crystal, space group, theory, result
Co2MnTi, No. 123, r²SCAN, resistivity–mean free path product along the worst axis 28.5 ×10⁻¹⁶ Ω m²; transport spin polarisation 68 %
CuY3Ge3, No. 12, r²SCAN, resistivity–mean free path product along the worst axis 64.8 ×10⁻¹⁶ Ω m²
Ga6V5Nb, No. 10, r²SCAN, resistivity–mean free path product along the worst axis 24.4 ×10⁻¹⁶ Ω m²
Ba5PdN, C2/c, r²SCAN, resistivity–mean free path product along the worst axis 104 ×10⁻¹⁶ Ω m²; transport spin polarisation -2 %